SrPb3O4 (space group Pm) | mBJ | hole effective mass (harmonic mean over directions): 1.061 m₀
Pd2CuAu (space group P4/mmm, No. 123) | HSE (remark: doubtful: it relaxed to a cell whose proportions differ from the given one's by over 8%) | average volume per atom: 14.9 Å3/atom
BaAs2B2O7 (space group R32) | SevenNet-l3i5+D3(BJ) (machine-learned potential) | minimum optical phonon frequency ω_min at the Γ point (imaginary modes negative): 32.21 cm^-1
Ca2SnTe3 (space group Immm, No. 71) | HSE | calculated direct gap Eg,dir: 1.559 eV
ScMn5 (space group F-43m, No. 216) | r²SCAN (remark: not the ground state; doubtful; without LO-TO splitting) | highest phonon wavenumber at q = 0 (without LO–TO splitting): 354 cm^-1
SrCa2MgO4 (space group Cmmm) | DFT-LDA | electron band mass: 0.59 m₀
Cu2HgPbS4 (space group I-42m, No. 121), pressurized to 1 GPa | r²SCAN | volumetric change: -1.476 %
MgTiZn (space group P4/nmm, No. 129), fixed MgHfZn cell | DFT-LDA | N(E) within ~0.2 eV of EF: 0.787 states/eV per atom
GeS2 (space group I-42d), +1.5% biaxial strain in the (001) plane | HISS (remark: without LO-TO splitting) | highest phonon wavenumber at q = 0 (without LO–TO splitting): 430 cm^-1
Ba2SmZrO6 (space group C2/m, No. 12) | MACE-MPA-0 (machine-learned potential) | isotropic shear modulus μ (Hill approximation): 36.67 GPa | Young's modulus (Voigt–Reuss–Hill average): 98.17 GPa | Voigt-Reuss-Hill Poisson ratio ν_VRH: 0.339 | aggregate compressional wave velocity VP: 4.990 km s⁻¹ | isotropic aggregate VS: 2.465 km s⁻¹ | ΘD (elastic): 321.4 K
LaYInGa (space group P4mm, No. 99) | vdW-DF3-opt2 | N(E) within ~0.2 eV of EF: 0.620 states/eV per atom | average electron speed at the Fermi level: 3.618 10⁵ m/s
Ti3C2 (space group P-3m1) | HSE | calculated Eg: 0.00 eV
MgCdHgMnO4 (space group Cm), on the lattice of MgCdHgZnO4 | r²SCAN | mean distance to the closest neighbouring atom: 2.031 angstrom | average nearest-neighbor distance at the 4-coordinate Mn site: 1.979 angstrom
VMnAl2 (space group F-43m, No. 216), -3% strain along the [110] axis, no transverse cell relaxation | GGA-PBEsol | minimum optical phonon frequency ω_min at the Γ point (imaginary modes negative): 223.7 cm^-1
CdHgZn2Se4 (space group P-42m), +3% shear strain between [110] and [001] | Stillinger-Weber (force field) | energy difference ΔE with respect to the unstrained lattice: 1.922 meV/atom | shear stress component: 0.819 GPa
AgV2Ga4 (space group I4/mmm, No. 139) | HSE | average volume per atom: 15.6 Å3/atom